{"compound": "WMo2O6 (tungsten molybdenum oxide)", "space_group": "P4_2/mnm", "system": "temperature: 300, mass of: W, mass: 96.0", "method": "Boltzmann equation in r2SCAN+U, with W's mass set to 96", "remark": "without scattering by spins", "r2SCAN+U phonon thermal conductivity in the b direction at 300 K from the Boltzmann transport equation with one element's atomic mass changed [W/m·K]": 28.79, "lattice thermal conductivity along the c axis at 300 K (BTE, r2SCAN+U, one element's mass altered) [W/m·K]": 26.68}
{"compound": "ZnCoCr4O8 (zinc cobalt chromium oxide)", "space_group": "F-43m", "system": "temperature: 300, mass of: Cr, mass: 27.0", "method": "Boltzmann equation in r2SCAN+U, with Cr's mass set to 27", "remark": "without scattering by spins", "r2SCAN+U phonon thermal conductivity in the b direction at 300 K from the Boltzmann transport equation with one element's atomic mass changed [W/m·K]": 41.21, "lattice thermal conductivity along the c axis at 300 K (BTE, r2SCAN+U, one element's mass altered) [W/m·K]": 41.21}